Simulation summary

Formula & Space group & Functional & Effective mass of electrons [m0] \\
\hline
RbNaIn2Br8 & I-4m2 & r2SCAN+rVV10 & 0.43 \\